Computed values

Q: What does r2SCAN molecular dynamics give for the recoil ejection of HfF5 from the surface of rearranged form of fluorinated monoclinic HfO2(-111), with F, then modified (O replaced by 2 F: 1.5 per nm²) (one trajectory at a recoil energy of 13.84 eV, collective outward-normal kick to HfF5 including bridging ligands, 2 Hf-O, 1 Hf-F and 5 F-Hf surface bonds, Hf 3.77 Å below the highest atom, 1.31 nm² cell, 0 K, departing species defined as the kicked atoms and any ligands hanging on them, excluding any that split off) (remark: may be off, as the trajectory didn't conserve energy well)?
A: The rise of the departing fragment (at 16.65 fs) is 0.51 Å, the rise of the departing fragment (at 36.7 fs) is 1.04 Å, the rise of the departing fragment (at 59.79 fs) is 1.56 Å, the rise of the departing fragment (at 86.22 fs) is 2.03 Å, the rise of the departing fragment (at 116.65 fs) is 2.51 Å and the rise of the departing fragment (at 142.63 fs) is 3.01 Å.